According to EV93, a substitutional nitrogen impurity at the carbon site (N$_\text{C}$) in tetragonal Si$_2$C (I4$_1$/amd) (1 out of 10) has a DOS near E$_F$ (about ±0.4 eV) of 0.170 states/eV per atom. According to HSE06+D3(BJ), a substitutional bismuth impurity at the sulfur site (Bi$_\text{S}$) (site 4 of 4) in trigonal Hf$_2$SnS$_4$Se$_2$ (P3m1) (1 out of 16) has a calculated largest E$_g$ near the Fermi energy of 0.204 eV and a calculated gap between the highest occupied and lowest unoccupied levels of 0.000 eV. At the HSE06 hybrid DFT level, the (001) facet of monoclinic Mg$_6$Pt$_5$Ag (P2/m) (film thickness 13.7 Å) shows a vacuum work function of 4.23 eV. At the HSE06 hybrid DFT level, a substitutional cobalt impurity at the tantalum site (Co$_\text{Ta}$) in rhombohedral Ba$_2$LaTaO$_6$ (R$\bar{3}$) (1 out of 4) (remark: doubtful) shows a calculated largest E$_g$ near the Fermi energy of 1.756 eV. According to DFT (PBEsol), a substitutional hafnium impurity at the uranium site (Hf$_\text{U}$) (18-fold site) in hexagonal U$_2$Ni$_{12}$P$_7$ (P$\bar{6}$) (1 out of 4) has a spin polarization near E$_F$ of 23.67 %. At the r2SCAN meta-GGA level, a substitutional vanadium impurity at the magnesium site in tetragonal MgGeAs$_2$ (I$\bar{4}$2d) (1 out of 10) shows an a-axis length of 5.953 Å, a lattice parameter c of 11.10 Å, an average distance from the impurity site to the 4 nearest atoms of 2.512 Å and a ΔV$_{atom}$/V$_{atom}$ of -0.360 %. According to DFT (PBEsol), a substitutional germanium impurity at the silicon site (Ge$_\text{Si}$) (6-fold site) in rhombohedral Ni$_3$Si$_4$ (R$\bar{3}$m) (1 out of 16) has an energy of substitution of 0.28 eV. At the AM05 level, As substituting for S in K2Li2SSe (P4mm) (1 in 4) (remark: doubtful: it includes the strain energy of another functional's geometry) shows an energy of substitution of 3.08 eV. According to PBEsol+D3, the (010) facet of orthorhombic LiSrAs (Pnma) (film thickness 4.5 Å) (remark: doubtful: it includes the strain energy of another functional's geometry) has a specific surface energy of 1.00 J m⁻². According to MVS, a neutral Mg vacancy in MgVRuCo (F-43m) (32-atom cell) has a DOS near E$_F$ (about ±0.4 eV) of 0.561 states/eV per atom. At the r2SCAN meta-GGA level, a substitutional arsenic impurity at the sulfur site (As$_\text{S}$) in tetragonal ordered BeS$_{0.5}$Se$_{0.5}$ (I$\bar{4}$2d) (1 out of 8) (remark: doubtful) shows a total magnetic moment per cell of 0.330 Bohr magnetons and a highest spin magnetic moment among all atomic sites of 0.100 Bohr magnetons. According to r2SCAN meta-GGA, the (001) facet of triclinic CuCo$_2$As$_2$O$_8$ (P$\bar{1}$) (film thickness 6.2 Å) has a highest spin magnetic moment among all atomic sites of 2.594 Bohr magnetons. At the DFT-LDA level, the (110) surface of TaCoNiAl (F-43m) (6.3 Å film) shows a DOS near E$_F$ (about ±0.2 eV) of 0.706 states/eV per atom. According to DFT (PBEsol), a (100) film of HfNb2Si2 (about 10 Å thick (on the ordered crystal's own axes)) has a DOS near E$_F$ (about ±0.2 eV) of 0.777 states/eV per atom. According to r2SCAN meta-GGA, the (11-20) surface of In3AlSb4 (P3m1) (9.1 Å film) has a specific surface energy of 0.39 J m⁻². According to DFT (PBEsol), hexagonal Sc$_3$Ti$_3$FeBi$_2$ (P$\bar{6}$2m) has a DOS near E$_F$ (about ±0.4 eV) of 1.080 states/eV per atom, a spin polarization near E$_F$ of 4.44 %, a highest spin magnetic moment among all atomic sites of 0.943 Bohr magnetons, a MAE (positive for easy axis) of -0.042 meV/atom, a volumetric magnetocrystalline anisotropy K$_{mc}$ (positive for easy axis, negative for easy plane) of -0.332 MJ/m³ and an orbital moment m$_{orb}$ of the most strongly magnetic element of 0.022 Bohr magnetons. According to MACE-MPA-0 (machine-learned potential), a substitutional gold impurity at the palladium site (Au$_\text{Pd}$) in monoclinic YPdGe$_2$ (C2/m) (1 out of 8) has an energy of substitution of 0.88 eV. According to HSE06 hybrid DFT, the (010) facet of monoclinic In$_3$NAsSb (Cm) (film thickness 8.2 Å) has a calculated minimum direct band gap of 1.189 eV. According to r2SCAN meta-GGA, a substitutional phosphorus impurity at the selenium site (P$_\text{Se}$) in monoclinic Cd$_3$SeTe$_2$ (Cc) (1 out of 6) has an energy of substitution of 2.15 eV. According to r2SCAN meta-GGA, a substitutional manganese impurity at the iron site (Mn$_\text{Fe}$) (next to 3 Co, 7 Fe and 4 Ga) in rhombohedral Fe$_4$CoGa$_2$ (R$\bar{3}$m) (1 out of 16) has an a-axis length of 4.105 Å, a lattice parameter c of 17.58 Å, an average distance from the impurity site to the 14 nearest atoms of 2.702 Å and a ΔV$_{atom}$/V$_{atom}$ of 0.860 %. According to r²SCAN+D3(BJ), monoclinic LiSiGeAs$_3$ (Cc) (remark: doubtful: it includes the strain energy of another functional's geometry) has an alloy formation enthalpy from the Imm2 parent compounds LiGe$_2$As$_3$ and LiSi$_2$As$_3$ of -1.592 meV/atom. At the r2SCAN meta-GGA level, the (100) facet of tetragonal Sc$_4$SiTe$_3$ (I4/mmm) (film thickness 14.2 Å) shows a DOS near E$_F$ (about ±0.2 eV) of 0.574 states/eV per atom. According to HISS, rhombohedral YC$_3$O$_6$H$_3$ (R3m) has a calculated largest E$_g$ near the Fermi energy of 6.823 eV and a calculated gap between the highest occupied and lowest unoccupied levels of 6.823 eV. At the r2SCAN meta-GGA level, monoclinic Ba$_2$HfSe$_4$ (P2$_1$/m) shows an a-axis length of 7.456 Å, a lattice constant b of 7.303 Å and a lattice parameter c of 9.196 Å.